Compound	Space group	Case	Method	Remark	Result
clean (10-10) facet of wurtzite-phase ZnO	-	reaction Hf(NMe2)4 → Hf(NMe2)3* + NMe2* (dissociative adsorption), 1.34 nm² cell	r2SCAN+rVV10	crowded by its periodic images; the saddle covers only a later part of the step	zero-point correction to the activation barrier (from the adsorbed state) -0.01 eV; zero-point correction to the transition-state energy (relative to the separated reactants) -0.03 eV
silicon-rich amorphous SiN:H network in which H makes up 13% of the atoms (Si52N56H16 cell)	-	reaction Si-Si + H2O → Si-OH + H-Si of one molecule with one Si-Si bond, at one 2.37 Å bond picked for a low product, with the attacked Si bonded to 3 N and 1 Si, and the leaving Si to 3 N and 1 Si at angles of 98°, 98° and 117° to the bond	rev-vdW-DF2 on r2SCAN+rVV10 geometries	barely checked against measurements; the glass is a bond-switching model; probably about 0.2 eV too low, to judge by coupled cluster on molecules	transition-state energy (relative to the free gas and the empty glass) 2.22 eV; activation barrier (from the molecule's lowest state beside the bond) 1.67 eV
undercoordinated As atom with a dangling bond and back bonds to two Ga and one In near the interface between Al2O3 and (110) In0.5Ga0.5As	-	1.0 Å into the In0.5Ga0.5As from interface 2, the lower (110) face of In0.5Ga0.5As against Al2O3	HSE	one site in one model; one charge is only metastable; this method failed its lab check on Si and SiC	transition level above valence band of In0.5Ga0.5As (0/-1) -0.12 eV; transition level below conduction band of In0.5Ga0.5As (0/-1) 0.64 eV; transition level above valence band of amorphous Al2O3 (0/-1) 3.16 eV; transition level below conduction band of amorphous Al2O3 (0/-1) 2.28 eV
amorphous Ga2O3 (a-Ga2O3)	-	O atom (of a hydroxyl; neighbours Ga at 1.86 Å (which has 5 O), Ga at 1.95 Å (5 O); H at 0.970 Å; 0.97 Å from the defect) at interstitial H (charge +1; as a hydroxyl; nearest metals Ga at 2.3 Å, Ga at 2.3 Å, Ga at 2.8 Å, Ga at 2.8 Å and Ga at 3.2 Å), 1 eV broadening, energy scale calibrated to ZnO's measured peak	r2SCAN with half a core hole	such values missed their lab check; a learned potential made the glass	onset of the O K-edge absorption (where the cross-section reaches 0.25 Mb) 534.94 eV; centroid of the O K-edge absorption (over 528 to 548 eV) 540.65 eV; peak energy of the O K-edge absorption (1st of 2 peaks) 537.0 eV; peak energy of the O K-edge absorption (2nd of 2 peaks) 539.1 eV
gaseous NbBr5⁺	-	doublet, rearranged, cation of: niobium pentabromide	ωB97X-D3(BJ)	-	shortest Nb-Br distance 2.320 Å
an O vacancy with added H near the interface of amorphous Al2O3 on amorphous In3GaZn2O8	-	0.4 Å into the amorphous Al2O3 from interface 2	HSE	one site in one model; a metastable level; the passivant doesn't stay bonded at the defect; includes a wider rearrangement of the stack; this method missed its lab check	transition level above valence band of amorphous In3GaZn2O8 (+2/+1) 1.44 eV
a-GaZnO (Ga:Zn = 5:1)	-	O atom (neighbours Ga at 1.82 Å (which has 4 O), Ga at 1.83 Å (4 O), Zn at 2.11 Å (5 O); 2.65 Å from the defect) at an O vacancy (charge +2; the missing O was bonded to 3 Ga; nearest metals Ga at 2.3 Å, Ga at 2.3 Å, Ga at 2.6 Å, Ga at 2.8 Å and Ga at 3.5 Å)	LAK on r2SCAN geometries	such values missed their lab check; a learned potential made the glass	quadrupole coupling C_Q of ¹⁷O 4.99 MHz; field-gradient asymmetry η 0.70
Ti5Si3	P63/mcm	Co on Si's site, rich limits set by the pure elements or spontaneous vacancies, ignoring other compounds	optB86b-vdW on r2SCAN geometries	not checked against measurements	solution energy (Ti-rich, Co from bulk Co) -0.21 eV; solution energy (Si-rich, Co from bulk Co) 1.86 eV
formation of C5H5* and SiI3* from cyclo[CH(SiI3)CHCHCHCH]* on IrSi(011) with Si termination (lattice constants b < a < c)	-	-	optB88-vdW//rev-vdW-DF2	not checked against measurements	reaction energy (each species adsorbed separately) -0.96 eV
reaction Al(C2H5)* → Al* + C2H5* on Al-terminated Al3Ta(110)	-	-	optB88-vdW//rev-vdW-DF2	the same calculation in rev-vdW-DF2 missed its lab check	activation barrier from the adsorbed reactant 0.55 eV
the gas-phase dissociation SnMe2(tBu)⁺ → SnMe2⁺ + tBu	-	-	ωB97M-V//ωB97X-D3(BJ)	not checked against measurements	dissociation energy at 0 K 2.76 eV
pristine (100) surface of TiN	-	reaction Ru(tmm)(CO)3 → Ru(tmm)(CO)2* + CO* (Ru(tmm)(CO)3 = tricarbonyl(trimethylenemethane)ruthenium) at a full inhibitor layer of benzenethiol (bound by PhSH → C6H5S* + ½ H2; 2.8 per nm²), 1.78 nm² cell, gas at 10 Pa	transition-state theory on r2SCAN+rVV10	not checked against measurements; a higher saddle may lie on the way; from a constrained structure, not a true saddle; its electronic state is in doubt; other bonds change too; with estimated vibrations	log10 of the prefactor of the reaction from the adsorbed state in s⁻¹ (250 °C) 11.3; log10 of the rate constant of the reaction from the adsorbed state in s⁻¹ (250 °C) -0.5
exchange reaction RhCl3(g) + Al(C2H5)3(g) → Rh(C2H5)Cl2(g) + Al(C2H5)2Cl(g)	-	-	transition-state theory with Eckart tunneling on ωB97M-V//ωB97X-D3(BJ)	not checked against measurements; in ωB97M-V at 300 °C it's limited by collisions, so only an upper bound; a ground state's spin is unsure; overstated, as the saddle lies below the reactants; the pair may be trapped as a complex	log10 of the reaction probability per collision (100 °C, high-pressure limit) 0.0; log10 of the reaction probability per collision (200 °C, high-pressure limit) 0.0; log10 of the reaction probability per collision (300 °C, high-pressure limit) 0.0; log10 of the reaction probability per collision (400 °C, high-pressure limit) 0.0
gas-phase silylation reaction TiCl4 + Si2H6 → Ti(SiH3)Cl3 + SiH3Cl	-	-	r2SCAN-D4//ωB97X-D3(BJ)	not checked against measurements	reaction enthalpy at 298 K 86.2 kJ/mol
substrate-free HfO2 film 2 cation layers thick, cut parallel to the (001) plane of the antipolar Pbca crystal	-	indexed on a 10.0 × 5.2 × 5.0 Å cell, bare	r2SCAN on r2SCAN+rVV10 geometries	not checked against measurements	energy of the crystal that it was cut from relative to the bulk monoclinic (P21/c) phase 44.1 meV per cation
ZrAl3	Pm-3m, no. 221	migration of a lattice Zr atom into a neighboring V_Zr site, 4.09 Å jump with fractional vector 1, 0, 0	RPBE + a wind-force scattering model	the same calculation in r2SCAN missed its lab check; may depend on the cell's size; another atom leaves its site on the way; its sign is often wrong in transition metals	electron-wind coefficient K, the wind's effective charge times the resistivity (negative if pushed along the electron flow) (current along the jump) -461 μΩ cm